Task: estimate the r²SCAN+rVV10 result for C3W2Zr2 in R3m, No. 160 (+1% biaxial strain parallel to (0001)).
Answer: calculated band gap Eg 0.0 eV

Task: estimate the GGA-PBE result for WMoO4 in P-6m2 (remark: doubtful: it includes the strain energy of another functional's geometry).
Answer: heat of formation -1.9 eV per atom

Task: estimate the MACE-MPA-0+D3(BJ) (machine-learned potential) result for hexagonal lanthana.
Answer: lowest optical phonon frequency at Γ (imaginary shown as negative) 94.97 1/cm

Task: estimate the MACE-MPA-0+D3(BJ) (machine-learned potential) result for Al2B3N4P in Imm2, No. 44 (+1.12% shear deformation between [001] and [100]).
Answer: E_strain 0.508 meV/atom and shear stress 1.671 GPa

Q: What does revPBE give for Mn3Sn in P63/mmc (remark: doubtful: it includes the strain energy of another functional's geometry)?
A: The heat of formation is 0.2 eV per atom.

Q: What does GGA-PBE give for AlAsGaSb in R3m, No. 160 (-1% biaxial strain parallel to (10-10)) (remark: without LO-TO splitting)?
A: The highest Γ-point phonon frequency is 320 1/cm.

Task: estimate the GGA-PBEsol result for Mn4AuZn3 in P4/mmm.
Answer: electronic density of states near the Fermi level (within about 0.2 eV) 0.636 states/eV per atom, spin polarization P close to the Fermi level -34.45 % and maximum local spin moment 3.613 Bohr magnetons

Q: What does LDA give for CsKMgSe2 in P-4m2, No. 115?
A: The calculated minimum direct band gap is 1.834 eV.

Task: estimate the LDA result for AlMg in R-3m, No. 166.
Answer: electronic density of states near the Fermi level (within about 0.4 eV) 0.416 states/eV per atom

Task: estimate the GLLB-SC result for CdS2Se2Zn3 in P3m1, No. 156 (-1.2% biaxial strain parallel to (0001)).
Answer: harmonic mean of the directional hole effective masses 0.426 m_e

Task: estimate the r²SCAN result for B2 cobalt aluminide.
Answer: volume 11 Å^3/atom

Q: What does PET-OMAD-S (machine-learned potential) give for GaIr2Sn in P-6m2, No. 187?
A: The K0 is 165 GPa.

Task: estimate the SevenNet-l3i5 (machine-learned potential) result for MoTi in Cmmm, No. 65 (under uniaxial strain of -0.8% in the [010] direction).
Answer: lowest optical phonon frequency at Γ (imaginary shown as negative) 109.5 1/cm

Task: estimate the GGA-PBE result for FeRbTe2 in C2/c, No. 15.
Answer: maximum local spin moment 2.931 Bohr magnetons

Q: What does WC give for AgCs2F6Y in P4/mmm, No. 123 (P4/mmm ordered phase, 33% dissimilar pairs) (remark: doubtful: it includes the strain energy of another functional's geometry)?
A: The total energy with respect to the Fm-3m-ordered phase is 38.71 meV/atom.

Task: estimate the Stillinger-Weber (force field) result for Hg5S4Te in I-4m2 (+3% biaxial strain in the (100) plane).
Answer: volume 27 Å^3/atom